Simulation summary

Q: What does PBE+D4 give for a neutral Sr-on-Al antisite defect in SrAl$_{2}$Si$_{2}$ [P-3m1] (simulation box of 45 atoms)?
A: The density of electronic states g(E) within roughly 0.4 eV on either side of the Fermi level is 0.159 states/eV per atom.

Task: estimate the r2SCAN result for neutral B at an interstitial site in NbVC [P3m1] (simulation box of 27 atoms).
Answer: density of electronic states g(E) within roughly 0.4 eV on either side of the Fermi level 0.458 states/eV per atom

Task: estimate the LDA result for Hf substituting for Nb (next to 3 C and 3 O) in Nb$_{2}$CO [P-62m] (5.56% Hf-doped).
Answer: density of electronic states g(E) within roughly 0.4 eV on either side of the Fermi level 0.170 states/eV per atom

Task: estimate the PBEsol result for Li$_{4}$CuFeCl$_{8}$ [C2/m].
Answer: density of electronic states g(E) within roughly 0.4 eV on either side of the Fermi level 0.300 states/eV per atom, spin polarisation near the Fermi level -51.91 % and largest local spin magnetic moment μ$_{spin}$ 3.606 Bohr magnetons

Q: What does r2SCAN give for Hf$_{3}$ZrMoWN$_{6}$ [R3]?
A: The density of electronic states g(E) within roughly 0.4 eV on either side of the Fermi level is 0.390 states/eV per atom and the mixing energy relative to Hf$_{3}$ZrMo$_{2}$N$_{6}$ and Hf$_{3}$ZrW$_{2}$N$_{6}$ in the R3 structure is -0.440 meV per atom.

Task: estimate the LDA result for TaWS$_{3}$Se [P3m1] (remark: doubtful).
Answer: density of electronic states g(E) within roughly 0.4 eV on either side of the Fermi level 0.346 states/eV per atom

Task: estimate the PW91 result for L10 AuCu.
Answer: density of electronic states g(E) within roughly 0.4 eV on either side of the Fermi level 0.263 states/eV per atom

Task: estimate the LDA result for a neutral B interstitial in C49 TiSi2 [Cmcm] (30-atom cell).
Answer: density of electronic states g(E) within roughly 0.4 eV on either side of the Fermi level 0.317 states/eV per atom

Task: estimate the r2SCAN result for Pb substituting for Al (next to 3 Al and 11 Li) in Li$_{5}$Al$_{4}$ [C2/m] (1 out of 32).
Answer: density of electronic states g(E) within roughly 0.4 eV on either side of the Fermi level 0.143 states/eV per atom

Task: estimate the PBE result for a neutral Sn-on-Ge antisite defect in GeSiCSn [P3m1] (simulation box of 36 atoms).
Answer: density of electronic states g(E) within roughly 0.4 eV on either side of the Fermi level 0.108 states/eV per atom

Task: estimate the PBE result for C substituting for N (next to 6 Ta) in Ta$_{2}$W$_{3}$N$_{5}$ [P-6m2] (6.67% C-doped).
Answer: density of electronic states g(E) within roughly 0.4 eV on either side of the Fermi level 0.373 states/eV per atom

Task: estimate the LDA result for a neutral missing W atom in IrWO$_{5}$ [Amm2] (simulation box of 28 atoms).
Answer: density of electronic states g(E) within roughly 0.4 eV on either side of the Fermi level 0.478 states/eV per atom